{"formula": "interface between a-Al0.9Mg0.1O1.05N0.26 and GaN", "xc": "r2SCAN with hybrid band edges", "remark": "a learned potential made the glass", "VBO (barrier for holes) [eV]": 0.724}
{"formula": "P63/mcm Ti5Si3(0001) on Pm-3n Nb3Au(111)", "xc": "r2SCAN+rVV10", "W_sep [J/m²]": 4.50, "shortest distance across the interface [Å]": 2.52, "contact potential difference [eV]": 0.425}
{"formula": "P4/mmm TaRu(101) on F-43m GaP(110)", "xc": "r2SCAN+rVV10 with HSE06 band edges", "remark": "this method failed a lab check: a barrier's change between two metals on one substrate", "φBn [eV]": 0.810, "φBp [eV]": 1.40}
{"formula": "Cu(100) with a Ti(0001) overlayer, coincidence cell 3", "xc": "r2SCAN+rVV10", "W_sep [J/m²]": 4.27, "shortest distance across the interface [Å]": 2.54, "contact potential difference [eV]": 0.100}
{"formula": "CuInS2(110) with an AgI(110) overlayer", "xc": "r2SCAN+rVV10", "W_sep [J/m²]": 0.387, "shortest distance across the interface [Å]": 2.44, "interface dipole Δ [eV]": -0.117}
{"formula": "VNi9Al2", "sg": "P4/mmm", "xc": "DFT-r2SCAN", "V/N [Å3/atom]": 10.9}
{"formula": "Ca4Sb2O(001) with a TiW(100) [bcc (100)] overlayer", "xc": "r2SCAN+rVV10", "shortest distance across the interface [Å]": 3.01, "interface dipole Δ [eV]": 1.18}
{"formula": "P6/mmm ScB2(10-11) on P3121 GaAsO4(01-12)", "xc": "r2SCAN+rVV10", "remark": "this method failed a lab check: work of separation", "W_sep [J/m²]": 2.53}